[r²SCAN] Pd₂₅Ge₉ [P-3]: density ρ = 10.88 g cm⁻³, decomposition energy (negative if stable) = 15 meV/atom, E_coh per atom = 4.48 eV per atom, density of states at the Fermi energy = 0.38 per eV per atom